[transition-state theory on rev-vdW-DF2//r2SCAN+rVV10] clean (100)-oriented TiN surface, reaction MoCl5 → MoCl4* + Cl* at a full inhibitor layer of pivalic acid (bound by tBuCOOH → C5H9O2* + ½ H2; 3.9 per nm²), A = 1.78 nm², P = 10 Pa (remark: not checked against measurements; an unconfirmed saddle; each molecule is taken to wait as the bound ion; the adsorbed precursor is ionized, so this holds only at about one per cell; the reference layer relaxed to a lower form; with estimated vibrations): Arrhenius activation energy of the reaction from the adsorbed state (400 °C) = 1.80 eV, log10 of the rate constant of the reaction from the adsorbed state in s⁻¹ (400 °C) = -2.7, log10 of the forward rate per site in s⁻¹, ignoring the reverse reaction (400 °C) = -7.3
[transition-state theory on optB88-vdW//r2SCAN+rVV10] SiOCH model surface of methylated a-SiO2 (2.8 Si-CH3/nm², 1.4 OH/nm²), reaction O-H* + AlH3(NMe3) → O-AlH2(NMe3)* + H2 (AlH3(NMe3) = trihydrido(trimethylamine)aluminium), A = 1.45 nm², P = 10 Pa (remark: r2SCAN+rVV10 missed its lab check on sticking probabilities; one patch of a glass that a learned potential made; the slab may have a lower form): Arrhenius activation energy of the reaction from the adsorbed state (250 °C) = 0.46 eV, log10 of the rate constant of the reaction from the adsorbed state in s⁻¹ (250 °C) = 7.2, log10 of the reverse rate constant in s⁻¹ (250 °C) = -6.8, log10 of the reaction probability per collision (250 °C) = -1.2
[transition-state theory on HSE06-D3(BJ)//r2SCAN+rVV10] a-Al2O3 slab with 7.2 surface OH per nm², reaction O-H* + MoO2Br2 → O-MoO2Br* + HBr at a full inhibitor layer of (dimethylamino)trimethylsilane (bound by SiMe3(NMe2) + H* → SiC3H9* + C2H7N; 2.7 per nm²), less one molecule per cell,, A = 1.11 nm², P = 10 Pa (remark: not checked against measurements; one patch of a glass that a learned potential made; the slab has a lower form; with estimated vibrations): Arrhenius activation energy of the reaction from the adsorbed state (400 °C) = 0.68 eV, log10 of the rate constant of the reaction from the adsorbed state in s⁻¹ (400 °C) = 8.1, log10 of the reverse rate constant in s⁻¹ (400 °C) = 12.2, Arrhenius activation energy of desorption of the gaseous product (400 °C) = 0.36 eV, log10 of the rate constant of desorption of the gaseous product in s⁻¹ (400 °C) = 12.1, log10 of the reaction probability per collision (400 °C) = 0.0
[transition-state theory on optB88-vdW//r2SCAN+rVV10] pristine Co(0001), reaction Ru(dmbd)(CO)3 → C9H9O3Ru* + H* (by C-H scission; Ru(dmbd)(CO)3 = tricarbonyl(2,3-dimethylbutadiene)ruthenium), A = 0.84 nm², P = 10 Pa (remark: r2SCAN+rVV10 missed its lab check on sticking probabilities; crowded by its periodic images; with estimated vibrations): Arrhenius activation energy of the reaction from the adsorbed state (250 °C) = 0.52 eV, log10 of the rate constant of the reaction from the adsorbed state in s⁻¹ (250 °C) = 8.3, log10 of the reverse rate constant in s⁻¹ (250 °C) = 7.6, log10 of the reaction probability per collision (250 °C) = 0.0